Computed values

a-Si₃N₄ with 4.3 NH₂/nm² and 4.3 NH/nm², H2O adsorbed on a full inhibitor layer of trichloro(propyl)silane (bound by Si(nPr)Cl3 + H* → SiC3H7Cl2* + HCl; 2.6 per nm²), 1.16 nm² cell by r2SCAN+rVV10 (remark: one patch of a glass that a learned potential made; the slab has a lower form) → shortest hydrogen–chlorine distance, from the molecule to the surface 2.50 Å, shortest hydrogen–nitrogen distance, from the molecule to the surface 2.37 Å, net charge of the adsorbed molecule by Bader charge analysis -0.02 e